DFT results

With r2SCAN+D4, we obtain for the (001) face of tellurium dioxide (TeO2) (Pnma) a surface energy σ of 0.24 J/m².
With GW (G₀W₀@r2SCAN), we obtain for (NH4)2Rb3Al4TaF22 (P1) (start: r²SCAN) a calculated energy gap of 10.03 eV.
Calculations on BaCu2O3 (I41/amd) with a test of r2SCAN+U's magnetic order (no splitting calculated) (remark: not an altermagnet) yield an average altermagnetic spin splitting (HSE06) of 0.000 eV.
Calculations on zinc-blende Ge0.5Si0.5 (F-43m) with r2SCAN+rVV10 yield a heat of formation of 0.01 eV atom⁻¹.
In experiments on Sc2Se3 (Fddd), the cohesive energy is 4.91 eV per atom (heats of formation). Calculations on Sc2Se3 (R-3c) with diffusion Monte Carlo on cohesion (with LDA's fixed nodes) yield an E_coh (DMC) of 5.00 eV atom⁻¹.
With r²SCAN, we obtain for Cr2FeP3 (Pnma) a shear modulus μ of 109 GPa and a Young modulus of 248 GPa.
With r2SCAN+DMFT at 600 K with a fixed double counting, paramagnetic, we obtain for Fe3RhSi4 (R3) (double counting: fixed, bands: r2scan, kelvin: 600) a DMFT spectral gap in the paramagnetic state of 0.0 eV, a maximum persistent local moment μ_loc (one Cartesian component, paramagnetic DMFT) of 0.40 μB and a largest single-axis instantaneous local moment from dynamical mean-field theory of 1.62 μB.
With r2SCAN+rVV10, we obtain for the (10-10) face of Cr2VTe3 (P63/mcm) a work function φ of 4.58 eV.